Task: estimate the LAK on r2SCAN geometries result for a Zn atom (bonded to 4 O; 3.54 Å from the defect) at an O vacancy holding two H (charge +2; as one H on metal and a hydroxyl; the missing O was bonded to 4 In; nearest metals In at 2.3 Å, In at 2.3 Å, In at 2.3 Å, In at 2.6 Å and Ga at 3.6 Å) in a-InGaZnO<sub>4</sub> at a low density of 5.53 g/cm³ (remark: such values missed their lab check; a learned potential made the glass).
Answer: C_Q(⁶⁷Zn) 26.3 MHz